{"formula": "Ga2 Sb1 Se1", "sg": "P4/mmm, #123", "xc": "r2SCAN+rVV10", "cell volume per atom [Å³ per atom]": 22}